First-principles data

According to DFT (LDA), Nb5C2 (C2/c) has a net magnetization of 0.00 μB/atom.
At the r2SCAN+rVV10 level, orthorhombic WSnO₄ shows a net magnetization of 0.00 μB/atom.
According to r2SCAN+rVV10, orthorhombic Cu₂BaSe₃ (Cmcm) has a net magnetization of 0.00 μB/atom.
According to r2SCAN+rVV10, tetragonal Zn₈Te₇Se (P4̄2m) has a net magnetization of 0.00 μB/atom.
At the DFT-r2SCAN level, cubic Bi₇Ni₈MnY₈ (F4̄3m) shows a net magnetization of 0.00 μB/atom.
At the DFT-PBEsol level, tetragonal Nb₂TaO₆ (P4₂/mnm) shows a net magnetization of 0.00 μB/atom.
According to DFT-r2SCAN, hexagonal AuNaTe (P6₃/mmc) has a net magnetization of 0.00 μB/atom.
According to r2SCAN+rVV10, rhombohedral Bi₂InAu₃ (R3̄m) has a net magnetization of 0.00 μB/atom.
According to DFT-r2SCAN, rhombohedral KNbO3 (R3m) has a net magnetization of 0.00 μB/atom.
According to DFT-r2SCAN, orthorhombic GaPtCa (Pnma) has a net magnetization of 0.00 μB/atom.
According to DFT-r2SCAN, rhombohedral NbCaN₂ (R3̄m) has a net magnetization of 0.00 μB/atom.
According to DFT-HSE06, monoclinic Ir₃Si₅ (P2₁/c) has a net magnetization of 0.00 μB/atom.
According to r2SCANh, Lu15YO16Se8 (Cm) has a net magnetization of 0.00 μB/atom.
According to DFT-r2SCAN, triclinic Mn₄Li₈O₁₁ (P1) has a net magnetization of 0.00 μB/atom.
According to r2SCAN+rVV10, orthorhombic Bi₂PdCs₂ (Cmcm) has a net magnetization of 0.00 μB/atom.
At the DFT-r2SCAN level, orthorhombic Zn₄Ni₂Ti₅ (Pbam) (remark: the magnetic order is undecided) shows a net magnetization of 0.16 μB/atom.
At the DFT-r2SCAN level, orthorhombic InS (Pnnm) shows a net magnetization of 0.00 μB/atom.
At the DFT-r2SCAN level, Na2ZnSi2O6 (Fdd2) shows a net magnetization of 0.00 μB/atom.
According to r2SCAN+rVV10, triclinic ZrBiO₃F (P1̄) has a net magnetization of 0.00 μB/atom.
According to r2SCAN+rVV10, GeSi7 (I-43m) has a net magnetization of 0.00 μB/atom.
According to DFT-r2SCAN, orthorhombic IrLaCa₂ (Cmcm) has a net magnetization of 0.00 μB/atom.
According to r2SCANh, In2AsP (P-4m2) has a net magnetization of 0.00 μB/atom.
According to DFT-r2SCAN, YFe5Al7 (Imm2) has a net magnetization of 0.81 μB/atom. Experimentally, YFe5Al7 (I4/mmm) has a saturation moment per atom of 0.446 μB (iron magnetization per formula unit).
According to HSE06+D3, rhombohedral Bi₂Te₂Se (R3̄m) has a net magnetization of 0.00 μB/atom.